Calculated properties

compound; method; interfacial energy per unit area (γ_int) [J m-2]
Sc₅Si₃ contact on BeTe (001); r²SCAN; 0.06
PdSi contact on Si (001), with F segregated at the interface; r²SCAN; 0.27
V₃Ir contact on diamond (001); r²SCAN; 3.86
Pd2Ge on BP(110); r²SCAN; 1.92
RhPb₂ contact on AlGaN₂ (101̄0); r²SCAN; 1.78
Zn contact on BP (110); r²SCAN; 1.38
V₂H contact on 6H-SiC (0001); r²SCAN; 1.37
ZrCu₅ contact on AlGaAs₂ (001); r²SCAN; 0.47
HfGa2 on Si(110); r²SCAN; 0.71
PtGe contact on Si (111); r²SCAN; 0.08
ScCu₂Ga contact on Ga₂AsP (110); r²SCAN; 0.14
LaPd3 on 4H-SiC(0001); r²SCAN; 1.38
ScNi₂ contact on SiGe (001); r²SCAN; -0.34
YSn₃ contact on GaN (0001); r²SCAN; 0.39
Re contact on Si (111); r²SCAN; 0.98
ErPt₃ contact on InGaP₂ (110); r²SCAN; -0.01
NbNi3 on InAlAs2(001); r²SCAN; 1.08
NbAu₂ contact on c-BN (001); r²SCAN; 4.24
CrB contact on β-Ga₂O₃ (010); r²SCAN; 2.53
Pt contact on AlP (001); r²SCAN; -1.91
Ca contact on BP (110); r²SCAN; -1.67
WSi₂ contact on GaAs (001); r²SCAN; 2.37
YPt2 on In2AsP(110); r²SCAN; 0.19
Ni₃Sn₄ contact on AlGaN₂ (0001); r²SCAN; 1.47